Crystal & Symmetry & System & Theory & Remark & Result \\
\hline
GaAl5P6 & Pmm2, no. 25 & - & r2SCAN meta-GGA & - & ρ_calc 2.642 g cm⁻³; average nearest-neighbour interatomic distance 2.368 angstrom; a-axis lattice constant 3.869 angstrom; b-axis lattice constant 11.61 angstrom; c lattice constant 5.464 angstrom; avg. NN distance at the P site (4 neighbors) 2.368 angstrom \\
HfIrRhNi & Pmmm, no. 47 & - & SevenNet-l3i5 (machine-learned potential) & - & lowest optical phonon frequency at Γ (imaginary shown as negative) 102.7 cm^-1 \\
KInH2 & Cmcm, no. 63 & - & r2SCAN meta-GGA & - & CBM effective mass 0.13 m_0 \\
ordered Hf0.5Ti0.5SiC2 & P3m1, no. 156 & - & DFT (PBEsol) & without LO-TO splitting & highest phonon wavenumber at q = 0 (without LO–TO splitting) 813 cm^-1 \\
NaGeP & R3m & - & TASK & - & hole effective mass (harmonic mean over directions) 0.527 m_0 \\
NiZnGa & Amm2, no. 38 & - & PET-OMat-S (machine-learned potential) & - & ΔHf -0.27 eV/atom \\
Ba2AuSb & Fm-3m & +1.5% biaxial strain in the (001) plane & rSCAN & - & calculated band gap 0.80 eV \\
K2TaNbO6 & Imm2 & -1% biaxial strain in the (010) plane & r2SCAN meta-GGA & doubtful: the cell's symmetry or starting geometry may have kept it from a lower structure & direction-averaged optical dielectric constant 5.292 \\
4Hb-TaS2 & - & - & DFT-LDA & - & lowest optical phonon frequency at Γ (imaginary shown as negative) 24.97 cm^-1 \\
Sr3SbBr3 & Pm-3m & - & DFT (PBEsol) & - & cell volume per atom 36.6 Å³/atom \\
Cu2Ga3 & P-3m1 & - & PET-OMAD-S (machine-learned potential) & without LO-TO splitting & highest phonon wavenumber at q = 0 (without LO–TO splitting) 220 cm^-1 \\
HfTe2 & P63mc, no. 186 & pressure: 1.5 GPa & HSE06+D3(BJ) & - & DOS near EF (about ±0.2 eV) 0.224 states/eV per atom \\
PbSn5Se6 & C2/m, no. 12 & - & HSE06 hybrid DFT & - & ΔHf -0.43 eV/atom \\
ordered Mg1.5Zn0.5SiO4 & Cm, no. 8 & - & TASK & - & calculated minimum direct energy gap 5.873 eV \\
MoSi5C6 & P3m1, no. 156 & - & PBEsol+SOC & - & DOS near EF (about ±0.4 eV) 0.185 states/eV per atom \\
ZnC4H4SeS3 & P1, no. 1 & - & r2SCAN meta-GGA & - & lowest optical phonon frequency at Γ (imaginary shown as negative) 46.46 cm^-1; direction-averaged optical dielectric constant 3.656; n_avg (long-wavelength limit, mean over directions) 1.912 \\
MgTiAu4 & Cmmm, no. 65 & - & r2SCAN meta-GGA & - & a-axis lattice constant 4.841 angstrom; b-axis lattice constant 8.676 angstrom; c lattice constant 4.864 angstrom; ρ_calc 13.98 g cm⁻³; average nearest-neighbour interatomic distance 2.789 angstrom \\
Ir2PtAl4 & R-3m & - & DFT (PBEsol) & - & DOS near EF (about ±0.2 eV) 0.257 states/eV per atom; Voigt–Reuss–Hill shear modulus 92.38 GPa; Young's modulus (Voigt–Reuss–Hill average) 238.8 GPa; c11 333.5 GPa; c12 130.4 GPa; c13 126.7 GPa \\
ordered Fe3Al0.5Ga0.5Si2 & I4/mmm, no. 139 & - & HSE06 hybrid DFT & - & cell volume per atom 10.4 Å³/atom \\
SrSiSO6 & P312 & - & r2SCAN meta-GGA & without LO-TO splitting & highest phonon wavenumber at q = 0 (without LO–TO splitting) 899 cm^-1 \\
InGaAlP3 & Cc, no. 9 & - & DFT (PBEsol) & without LO-TO splitting & highest phonon wavenumber at q = 0 (without LO–TO splitting) 433 cm^-1 \\
HgZn2S2Se & Cm, no. 8 & - & HSE06 hybrid DFT & - & calculated band gap 1.02 eV \\
TiNb2Ru2N5 & P3m1, no. 156 & - & r2SCAN meta-GGA & - & DOS near EF (about ±0.2 eV) 0.583 states/eV per atom \\
ordered BeZn2S2.5Se0.5 & P3m1, no. 156 & - & DFT (PBEsol) & - & Debye characteristic temperature from elastic data 392.2 K \\